the gas-phase ligand exchange SiHF3 + BH3 → SiH2F2 + BH2F was studied in ωB97X-D3(BJ), where its Si-F distance (reacting bond in the first reactant) equals 1.58 Å, its Si-F Mayer bond order (reacting bond in the first reactant) equals 1.16, its Hirshfeld charge on the Si in the first reactant equals 0.61 e, its B-H distance (reacting bond in the second reactant) equals 1.20 Å, its B-H Mayer bond order (reacting bond in the second reactant) equals 0.98 and its Hirshfeld charge on the B in the second reactant equals 0.18 e.
the gas-phase protolysis SiBr3F + HF → SiBr2F2 + HBr was studied in ωB97X-D3(BJ), where its Si-F distance (new bond in the first product) equals 1.58 Å, its Si-F Mayer bond order (new bond in the first product) equals 1.19, its Hirshfeld charge on the Si in the first product equals 0.45 e, its H-Br distance (new bond in the second product) equals 1.42 Å and its H-Br Mayer bond order (new bond in the second product) equals 0.99.
Within ωB97X-D3(BJ), SiH$_{2}$ClF + HF → SiH$_{2}$F$_{2}$ + HCl (gas-phase protonolysis) is found to have a Si-F distance (new bond in the first product) of 1.59 Å, a Si-F Mayer bond order (new bond in the first product) of 1.12, a Hirshfeld charge on the Si in the first product of 0.53 e, a H-Cl distance (new bond in the second product) of 1.28 Å and a H-Cl Mayer bond order (new bond in the second product) of 0.99.
the reactant complex of the gas-phase ligand exchange SiF4 + Si(CH3)3(N(CH3)2) → SiF3N(CH3)2 + SiF(CH3)3 (singlet spin state) was studied in ωB97X-D3(BJ), where its Si-F distance (bond that the reaction breaks) equals 1.61 Å, its Si-F Mayer bond order (bond that the reaction breaks) equals 1.03, its Si-N distance (bond that the reaction breaks) equals 1.84 Å, its Si-N Mayer bond order (bond that the reaction breaks) equals 0.81, its Si-N distance (bond that the reaction forms) equals 2.08 Å and its Si-N Mayer bond order (bond that the reaction forms) equals 0.62.